DFT results

DFT (r2SCAN) predicts that a complex of substitutional Mg on the Si site and substitutional P on the Si site in alpha-quartz SiO2 (charge state -1) (remark: such values missed their lab check) has an initial-state chemical shift of the silicon 2p binding energy for one atom 4.1 Å from the centre of the defect, referenced to the perfect lattice of -1.89 eV, an initial-state chemical shift of the oxygen 1s binding energy for one atom 4.5 Å from the centre of the defect, referenced to the perfect lattice of -1.14 eV and an initial-state chemical shift of the silicon 2p binding energy for one atom 4.5 Å from the centre of the defect, referenced to the perfect lattice of -0.04 eV.
DFT (r2SCAN) gives a complex of C at a substitutional site and a Ni interstitial in Si (charge state 0) (remark: such values missed their lab check; one k-point can split like atoms by about 0.3 eV; the frozen core may make Si's shifts 10 to 20% too large) an initial-state chemical shift of the silicon 2p binding energy for one atom 1.4 Å from the centre of the defect, referenced to the perfect lattice of 0.66 eV, an initial-state chemical shift of the silicon 2p binding energy for one atom 1.9 Å from the centre of the defect, referenced to the perfect lattice of 0.74 eV, a ΔEB(Si 2p) relative to the perfect crystal (initial state, mean of 2 atoms 2.7 Å from the defect centre) of 0.08 eV, a ΔEB(Si 2p) relative to the perfect crystal (initial state, mean of 2 atoms 3.1 Å from the defect centre) of 0.11 eV, a ΔEB(Si 2p) relative to the perfect crystal (initial state, mean of 2 atoms 3.2 Å from the defect centre) of 0.58 eV and a ΔEB(Si 2p) relative to the perfect crystal (initial state, mean of 2 atoms 3.3 Å from the defect centre) of 0.04 eV.